DFT results

Q: What does PBEsol on HSE06 geometries give for Zr on Hf's site next to interstitial N in monoclinic HfO2 in P21/c (charge +2, spin 1/2, about C1 symmetry, nucleus: Hf with 7 O at 2.03 to 2.43 Å, 3.28 Å from the atom with the most spin) (remark: the isotropic part lacks core polarization)?
A: The ¹⁷⁷Hf Fermi contact hyperfine interaction is 13.3 MHz and the ¹⁷⁷Hf anisotropic hyperfine parameter b (A∥ = a + 2b) is 1.46 MHz.